First-principles data

Compound  Symmetry  Method  Remark  Formation energy [eV/atom]  experimental value
AlBiLaO6Sc  R3  r²SCAN  doubtful: it includes the strain energy of another functional's geometry  -3.09  -
Ge2LiO6Os  Fm-3m  GGA-PBE  -  -0.88  -
ordered Zr0.5Ti0.5Si  Pmmn  r²SCAN  doubtful: it includes the strain energy of another functional's geometry  -0.57  -
stannous sulfide (SnS)  Pnma  GGA-PBEsol  -  -0.50  formation enthalpy -100 kJ/mol, or -0.518 eV/atom (298 K)
C5NZr6  C2/m  PET-OMat-S (machine-learned potential)  -  -1.10  -
AgInO  P4/mmm  WC  -  -0.28  -
InGa3P3As  P3m1  LDA  -  -0.32  -
CoCu  C2/m  GGA-PBE  -  0.14  -